crystal & space group & case & theory & remark & result & observed \\
\hline
HgF$_2$ & P3m1 & - & r²SCAN & doubtful: it includes the strain energy of another functional's geometry & formation energy from the elements -1.53 eV/atom & HgF2 (cubic, Fm-3m): formation enthalpy -422.6 kJ/mol (298 K) \\
BaCu2SnS3Se & P1 & - & PET-MAD-S 1.6 (machine-learned potential) & - & formation energy from the elements -0.94 eV/atom & - \\
MgZnS2 & P3m1 & at 4 GPa & B3LYP & - & computed E$_g$ 4.19 eV & - \\
ScLuAsTe & R3m & - & r²SCAN & - & (ρλ)_ab 16.96 10⁻¹⁶ Ω m²; ρλ product along [001] 66.56 10⁻¹⁶ Ω m² & - \\
Mg$_2$Pb$_2$S$_3$Se & Pmm2 & - & r²SCAN+SOC & - & atomic volume 29.5 Å³/atom & - \\
InLi$_2$LaO$_4$ & P-3m1 & - & rev-vdW-DF2 & doubtful & hole effective mass (harmonic mean over directions) 1.807 m₀ & - \\
ZnCaGe & P4/nmm & - & PET-MAD-S 1.6 (machine-learned potential) & - & atomic volume 20.9 Å³/atom & - \\
Y$_6$Si$_3$TeS$_2$ & C2/m & - & WC & doubtful: it includes the strain energy of another functional's geometry & ΔE$_{mix}$ vs. P4/mmm Y$_2$SiTe and P4/mmm Y$_2$SiS 8.721 meV per atom & - \\
AgY$_2$Cd & P4/mmm & (001)-plane biaxial strain: +2.4%, cell clamped out of plane & HSE & - & computed E$_g$ 0.00 eV & - \\
Fr2BaCl4 & I4/mmm & - & PET-MAD-S 1.6 (machine-learned potential) & without LO-TO splitting & ω$_{max}$(Γ) 235 cm-1 & - \\
Sn$_2$Pb$_3$MgSe$_6$ & P3m1 & +3.6% [11-20]/[1-100] shear strain & HSE & doubtful: the cell's symmetry or starting geometry may have kept it from a lower structure & computed lowest direct bandgap 0.368 eV & - \\
SnGe & P-3m1 & under an applied pressure of 4 GPa & r²SCAN & without LO-TO splitting & ω$_{max}$(Γ) 255 cm-1 & - \\
Cd$_3$Zn$_2$Te$_5$ & I-4m2 & - & vdW-DF2 & - & min. optical phonon freq. at Γ (imag. as negative) 30.67 cm-1 & - \\
InAl4P2As3 & R3m & - & GGA-PBEsol & - & m$_e$* 0.33 m₀ & - \\
In$_3$AlSc$_4$O$_{12}$ & P-1 & - & GGA-PBEsol & - & Debye temperature (elastic) 512.1 K & - \\
Bi$_4$Te$_4$SeS & P2/m & at the lattice parameters of Sn$_4$Te$_4$SeS & HISS & - & computed E$_g$ 0.61 eV & - \\
Sr$_3$BaCl$_4$Br$_4$ & I4mm & - & HSE & doubtful: it includes the strain energy of another functional's geometry & ΔE$_{mix}$ vs. P4/nmm SrClBr and P4/nmm BaClBr 4.750 meV per atom & - \\
WCdN$_2$ & P6$_3$mc & - & rev-vdW-DF2 & - & electronic DOS in a window of about ±0.2 eV centered on the Fermi energy 0.172 states/eV per atom & - \\
PtMn & Pmma & - & HSE & not the ground state; doubtful & magnetic moment per atom 2.36 Bohr magnetons per atom & - \\
ScCu$_2$CrN & P4/mmm & - & PET-OMat-S (machine-learned potential) & - & formation energy from the elements 0.08 eV/atom & - \\
AlGaHgTeSe$_3$ & P1 & - & GGA-PBEsol & - & hole effective mass (harmonic mean over directions) 0.259 m₀; modulus of rigidity (Hill average) 18.99 GPa; Hill Young's modulus E$_H$ 48.15 GPa; highest Γ-point phonon frequency of the simulation cell 357.9 cm-1; ΔE$_{mix}$ vs. I-4 HgGaAlTe$_4$ and I-4 HgGaAlSe$_4$ 6.784 meV per atom; Poisson's ratio (Voigt–Reuss–Hill average) 0.268 & - \\
CsNCO & R3m & - & MACE-MPA-0 (machine-learned potential) & - & atomic volume 27.1 Å³/atom & - \\
AlKRb$_2$F$_6$ & P-3m1 & - & GGA-PBEsol & doubtful & hole effective mass (harmonic mean over directions) 9.274 m₀ & - \\
PtSeTe & P-3m1 & - & HSE & - & computed E$_g$ 0.00 eV & - \\